Computed values

1. CaIrCuZn [R3m, rhombohedral]: PBEsol+SOC density of states within about 0.2 eV of the Fermi level 0.432 states/eV per atom
2. Os3As2 [P-3m1], +3% shear strain between [0001] and [11-20]: r2SCAN+SOC density of states within about 0.2 eV of the Fermi level 0.701 states/eV per atom, energy relative to the unstrained cell 3.977 meV/atom, shear stress 2.644 GPa
3. ScIr2NiB [P4/mmm, tetragonal]: r²SCAN density of states within about 0.2 eV of the Fermi level 0.176 states/eV per atom
4. Ag4Al [Immm, orthorhombic]: AM05 density of states within about 0.2 eV of the Fermi level 0.243 states/eV per atom
5. Cu2CdPbSTe3 [Cm]: AM05 density of states within about 0.2 eV of the Fermi level 0.276 states/eV per atom
6. VSb2 [I4/mcm], -2% biaxial strain in the (110) plane: WC density of states within about 0.2 eV of the Fermi level 0.820 states/eV per atom
7. CaCuGe [P4/nmm, tetragonal]: HSEsol density of states within about 0.2 eV of the Fermi level 0.406 states/eV per atom
8. InCdAs2 [P2/m]: BEEF-vdW density of states within about 0.2 eV of the Fermi level 0.423 states/eV per atom, mean Fermi velocity 6.573 10⁵ m/s
9. Cd3BeN2O [P4/mmm, tetragonal], on the lattice of Ca3BeN2O: MS1 density of states within about 0.2 eV of the Fermi level 0.102 states/eV per atom
10. TiNbC2 [Pmm2, orthorhombic]: r²SCAN density of states within about 0.2 eV of the Fermi level 0.719 states/eV per atom, mean Fermi velocity 2.887 10⁵ m/s
11. TiTaC2 [R3m, rhombohedral]: r2SCAN+rVV10 density of states within about 0.2 eV of the Fermi level 0.438 states/eV per atom, mean Fermi velocity 3.596 10⁵ m/s
12. La4GaPS2 [P2/m, monoclinic], on the lattice of Y4GaPS2: GGA-PBEsol density of states within about 0.2 eV of the Fermi level 0.396 states/eV per atom